Calculated properties

- wurtzite GaN, P on the N site adjacent to the H interstitial, charge 0, spin 1/2, about Cs symmetry, nucleus: P with 1 H at 1.69 Å and 4 Ga at 2.22 to 2.27 Å, part of the defect, 1.69 Å from the atom with the most spin: HSE06 hybrid DFT (remark: this charge is never the stable one) N↑ − N↓ in the atom's Voronoi cell 0.156 electrons, integrated s spin density inside the atomic PAW sphere 0.014 electrons, p-orbital spin population in the atom's PAW sphere 0.038 electrons, atomic d spin population ρ_d (PAW sphere) 0.043 electrons
- 4H-SiC, B on the C site adjacent to F on the C site, 4H polytype, charge +1, spin 1/2, on the quasi-cubic site of C and the quasi-cubic site of C, about C1 symmetry, nucleus: F with 2 Si at 1.84 to 1.86 Å, part of the defect, 2.54 Å from the atom with the most spin: r2SCAN on HSE06 geometries (remark: this charge is never the stable one) N↑ − N↓ in the atom's Voronoi cell 0.113 electrons
- monoclinic HfO2, Ru on the Hf site, charge 0, spin 1, about C1 symmetry, nucleus: Hf with 7 O at 2.04 to 2.22 Å, 3.16 Å from the atom with the most spin: r2SCAN on HSE06 geometries N↑ − N↓ in the atom's Voronoi cell 0.002 electrons
- diamond cubic Si [Fd-3m], Ru interstitial, charge +1, spin 1/2, about D2d symmetry, nucleus: Si with 4 Si at 2.35 Å, 5.95 Å from the atom with the most spin, mean of 4 alike: PBEsol on HSE06 geometries N↑ − N↓ in the atom's Voronoi cell 0.007 electrons
- zinc-blende GaAs [F-43m], interstitial C, charge +1, spin 1/2, about C2v symmetry, nucleus: Ga with 4 As at 2.44 to 2.45 Å, 6.21 Å from the atom with the most spin, mean of 2 alike: HSE06 hybrid DFT N↑ − N↓ in the atom's Voronoi cell 0.001 electrons, integrated s spin density inside the atomic PAW sphere 0.001 electrons, p-orbital spin population in the atom's PAW sphere 0.001 electrons
- beta-Si3N4 [P63/m], Al on Si's site next to C on N's site, charge +1, spin 1/2, on the N site with 3 Si at a mean 1.73 Å, about C1 symmetry, nucleus: Si with 3 N at 1.71 to 1.73 Å and 1 C at 1.93 Å, 1.93 Å from the atom with the most spin, the lower in isotropic coupling's size of 2 such: HSE06 hybrid DFT N↑ − N↓ in the atom's Voronoi cell 0.008 electrons, integrated s spin density inside the atomic PAW sphere -0.001 electrons, p-orbital spin population in the atom's PAW sphere 0.001 electrons, atomic d spin population ρ_d (PAW sphere) 0.004 electrons
- rutile TiO2, Cu on the Ti site, charge +2, spin 5/2, about C1 symmetry, nucleus: Cu with 6 O at 1.95 to 1.97 Å, part of the defect and with the most spin: HSE06 hybrid DFT (remark: a lower, rearranged state exists) N↑ − N↓ in the atom's Voronoi cell 1.096 electrons, integrated s spin density inside the atomic PAW sphere -0.012 electrons, p-orbital spin population in the atom's PAW sphere -0.020 electrons, atomic d spin population ρ_d (PAW sphere) 1.133 electrons
- sinoite (Si2N2O), Al on the Si site adjacent to a N vacancy, charge +1, spin 1/2, about C1 symmetry, nucleus: Si with 1 O at 1.59 Å and 2 N at 1.69 to 1.70 Å, with the most spin: DD-PBE0 on HSE06 geometries (remark: this charge is never the stable one; not fully relaxed) N↑ − N↓ in the atom's Voronoi cell 0.355 electrons
- 3C-GaP, P vacancy, charge 0, spin 1/2, about Cs symmetry, nucleus: Ga with 4 P at 2.36 to 2.37 Å, 3.92 Å from the atom with the most spin, mean of 2 alike: DD-PBE0 on HSE06 geometries (remark: this charge is never the stable one) N↑ − N↓ in the atom's Voronoi cell 0.014 electrons
- cubic Y2O3, N on the O site, charge +2, spin 1/2, about C1 symmetry, nucleus: Y with 6 O at 2.16 to 2.56 Å, 3.43 Å from the atom with the most spin, mean of 2 alike: HSE06 hybrid DFT N↑ − N↓ in the atom's Voronoi cell 0.004 electrons, integrated s spin density inside the atomic PAW sphere 0.001 electrons, p-orbital spin population in the atom's PAW sphere 0.004 electrons, atomic d spin population ρ_d (PAW sphere) 0.002 electrons
- alpha-quartz SiO2 [P3221], Ge on Si's site next to interstitial O, charge +1, spin 1/2, about C1 symmetry, nucleus: Si with 4 O at 1.60 to 1.63 Å, 4.71 Å from the atom with the most spin: DD-PBE0 on HSE06 geometries N↑ − N↓ in the atom's Voronoi cell 0.000 electrons
- zinc-blende SiGe [F-43m], native Si interstitial, an ordered alloy, charge -1, spin 1/2, about C1 symmetry, nucleus: Si with 4 Ge at 2.40 to 2.41 Å, 2.96 Å from the atom with the most spin, mean of 2 alike: HSE06 hybrid DFT (remark: the state is in doubt; probably depends on the cell's size) N↑ − N↓ in the atom's Voronoi cell 0.032 electrons, integrated s spin density inside the atomic PAW sphere 0.011 electrons, p-orbital spin population in the atom's PAW sphere 0.006 electrons, atomic d spin population ρ_d (PAW sphere) 0.001 electrons
- m-ZrO2, F on the O site, charge 0, spin 1/2, on the O site with 3 Zr at a mean 2.09 Å, about C1 symmetry, nucleus: Zr with 7 O at 2.03 to 2.29 Å, 3.95 Å from the atom with the most spin: DD-PBE0 on HSE06 geometries N↑ − N↓ in the atom's Voronoi cell 0.026 electrons
- wurtzite ZnO [P63mc], C on the O site, charge +1, spin 3/2, about C3v symmetry, nucleus: Zn with 4 O at 1.96 to 1.99 Å, 3.81 Å from the atom with the most spin, mean of 6 alike: PBEsol on HSE06 geometries (remark: this charge is never the stable one) N↑ − N↓ in the atom's Voronoi cell 0.000 electrons
- indium gallium zinc oxide InGaZnO4 [P2/m], Sn on the Ga site adjacent to a Zn vacancy, Ga and Zn ordered in rows, charge 0, spin 1/2, about C1 symmetry, nucleus: Sn with 5 O at 1.95 to 2.05 Å, part of the defect, 4.84 Å from the atom with the most spin: DD-PBE0 on HSE06 geometries (remark: this charge is never the stable one) N↑ − N↓ in the atom's Voronoi cell 0.000 electrons
- rutile SnO2, Al on the Sn site, charge +1, spin 1, about C1 symmetry, nucleus: Sn with 6 O at 2.03 to 2.23 Å, 2.23 Å from the atom with the most spin: r2SCAN on HSE06 geometries N↑ − N↓ in the atom's Voronoi cell -0.007 electrons
- Hf1 O4 Si1 [I41/amd], B on the Si site, charge 0, spin 1/2, about Cs symmetry, nucleus: Hf with 8 O at 2.12 to 2.31 Å, 4.42 Å from the atom with the most spin: r2SCAN on HSE06 geometries N↑ − N↓ in the atom's Voronoi cell -0.001 electrons